formula & case & theory & calculated E_gap (HOMO-LUMO) [eV] \\
\hline
chalcopyrite ZnGeAs2 & substitutional chlorine on the arsenic site, 1 in 16 & r²SCAN+rVV10 & 0.000 \\